DFT results

compound; space group; case; method; conduction band minimum below the vacuum level [eV]
indium manganite(10-10) surface; P6_3cm; outermost layer O, subsurface MnInO, O and MnInO3, from the bulk band edges; r2SCAN+U; 4.4
KAl2Br7; P21/c; (010) surface, ending in 2 Br over KBr2, from the bulk band edges; r2SCAN+rVV10; 2.6